Calculated properties

- Re2PbO6 (space group R-3m): DFT (r2SCAN) resistivity times mean free path along worst axis 143 ×10⁻¹⁶ Ω m²
- Mo5V2Nb5 (space group C2/m): DFT (r2SCAN) unscreened plasma energy of free electrons 6.06 eV, least unscreened plasma energy over polarisations 5.80 eV, lowest plasmon 11.07 eV, plasmonic quality −ε1/ε2 at 633 nm 0.14, sunlight absorbed by an opaque piece 31 %, daylight through a 10 nm film 15 %
- SnIr2Mg2 (space group Immm), 119Sn Mössbauer resonance: DFT (r2SCAN) isomer shift against CaSnO3 or SnO2 (Sn) 1.72 mm/s, quadrupole splitting (Sn) -3.27 mm/s, field gradient Vzz (Sn) 37.5 ×10²¹ V/m², field gradient's asymmetry (Sn) 0.56
- TiMo2Se4S2 (space group P3m1): r²SCAN+rVV10 density 5.51 g/cm³